Calculated properties

[transition-state theory on r2SCAN+rVV10 with PBEsol's prefactor] lone Au adatom at a square-microfaceted A step on Pt(111) (remark: this method missed its lab check on barriers; the slab's magnetism may be an artefact): per-path rate constant for adatom hopping on the terrace at 25 °C = 1.1e+09 s⁻¹, per-path rate constant for adatom hopping on the terrace at 100 °C = 4.5e+09 s⁻¹, per-path rate constant for adatom hopping on the terrace at 250 °C = 2.3e+10 s⁻¹, per-path rate constant for adatom hopping on the terrace at 400 °C = 5.7e+10 s⁻¹
[r2SCAN] amorphous SiBCN with 8% H and one added Sb atom, q = +1, average of the lowest-energy sites of the cells (remark: this method missed its lab check; the glass is a bond-switching model; the guest binds to a flaw of the glass in some cells; charge or spin leaves the guest in some cells): shortest interatomic distance from Sb = 1.96 angstrom
[harmonic transition-state theory on optB88-vdW//rev-vdW-DF2] reaction Al(Me-amd)Cl* → Al(Me-amd)* + Cl* on Al/Cu-terminated θ-CuAl2(101), Me-amd: N,N'-dimethylacetamidinate (remark: the same calculation in rev-vdW-DF2 missed its lab check on barriers): log10 kf(200 °C) in s⁻¹ = 9.7, log10 kf(300 °C) in s⁻¹ = 10.4, log10 kf(400 °C) in s⁻¹ = 10.8, log10 of the backward rate constant in site⁻¹ s⁻¹ at 300 °C and unit coverages = 13.0
[harmonic transition-state theory on r2SCAN+rVV10//rev-vdW-DF2] *Mo(HCl)(NH) → *Mo(NH) + *HCl on β-Mo2N(001) (Mo/N-terminated) (remark: the same calculation in rev-vdW-DF2 missed its lab check on barriers; the program warned about an electronic state): log10 of the backward rate constant in site⁻¹ s⁻¹ at 300 °C and unit coverages = 10.0
[r2SCAN+rVV10 on r2SCAN geometries] Rh atom dissolved interstitially in amorphous GeS2, EF − E_VBM = Eg/2 (remark: not checked against measurements; a learned potential made the glass; no lower charge was tried; the guest binds to a flaw of the glass in some cells): q of the most stable charge state = -1 e
[G0W0@ωB97X-D3(BJ)//ωB97X-D3(BJ)] gaseous AsO2F, name: fluorodioxoarsenic: ionisation energy of occupied level 1, counted from the highest, degenerate levels grouped = 12.9 eV, ionisation energy of occupied level 2, counted from the highest, degenerate levels grouped = 13.6 eV, ionisation energy of occupied level 3, counted from the highest, degenerate levels grouped = 14.6 eV, ionisation energy of occupied level 4, counted from the highest, degenerate levels grouped = 15.0 eV, ionisation energy of occupied level 5, counted from the highest, degenerate levels grouped = 17.2 eV, ionisation energy of occupied level 6, counted from the highest, degenerate levels grouped = 17.4 eV
[RPBE] H diffusion along the Σ3 (110) twist grain boundary in bcc Mo (remark: the same calculation in r2SCAN missed its lab check): E_segr vs the solute in its ground-state site in bulk Mo (<0 = bound) = -0.52 eV
[LAK on r2SCAN geometries] a-In–Ga–Zn–O with cation ratio In:Ga:Zn = 3:1:1, O atom (bonded to 2 In, 1 Ga and 1 Zn; to 2 In and 1 Ga without the defect; 3.87 Å from the defect) at interstitial H (charge +1; as a hydroxyl; nearest metals Zn at 2.3 Å, In at 2.6 Å, In at 2.6 Å, In at 2.6 Å and In at 3.0 Å) (remark: such values missed their lab check; a learned potential made the glass; the structure isn't a minimum in HSE06; includes a lasting rearrangement of the glass): oxygen-17 quadrupolar coupling C_Q = -2.71 MHz
[r2SCAN+rVV10] amorphous SnO2, reaction Sn-O + NH3 → Sn-NH2 + H-O of one molecule with one Sn-O bond, at one 2.04 Å bond picked for a low product, with the attacked Sn bonded to 6 O, and the leaving O to 2 Sn at an angle of 141° to the bond, with the molecule beside it, before it reacts (remark: a learned potential made the glass; other bonds change too): interatomic distance from the attacked Sn center to the leaving-group O = 4.09 angstrom, interatomic distance from the attacked Sn center to the N of the reacting molecule = 2.08 angstrom, distance of the transferred hydrogen atom from the molecule's nitrogen atom = 1.08 angstrom, leaving O–transferred H separation = 1.48 angstrom
[RPBE at r2SCAN's lattice] cubic diamond (C), (O_C + Ge_C) complex, C1-symmetric defect with net charge -1: length of the defect's O-C bond = 1.313 angstrom
[r2SCAN] amorphous In2O3, In atom (bonded to 5 O; 2.66 Å from the defect) at interstitial H (charge +1; as a hydroxyl; nearest metals In at 2.6 Å, In at 2.6 Å, In at 2.6 Å, In at 2.7 Å and In at 2.8 Å) (remark: not checked against measurements; a learned potential made the glass; without the cell's charged background, about 0.2 eV higher per unit of positive charge; with the core hole its sign may differ): In 1s BE shift (initial state only) vs. mean In BE of the defect-free film = 0.53 eV, In 1s BE shift (initial state only, same atom, defective minus pristine) = 0.04 eV
[HSE06] baddeleyite (ZrO2), point defect Ga_Zr (remark: a charge may not be stable; not checked against measurements): lowest stable defect charge state = -3 e